Calculated properties

r2SCAN meta-GGA predicts that diffusion of the interstitial F along the Σ11 (113)[1-10] symmetric tilt grain boundary in L12 Al3Sc (remark: not checked against measurements) has a ΔE_seg (reference: same defect in bulk Al3Sc, negative = segregation favored) of -1.32 eV.